Computed values

Crystal, Space group, Theory, ab-plane effective electron mass [m₀], c-axis electron effective mass [m₀]
Li₂BaTiSe₄, I4̄2m, r²SCAN+rVV10, 3.0, 2.2
Li2PmCoH8, P-3m1, r2SCAN, 0.83, 0.47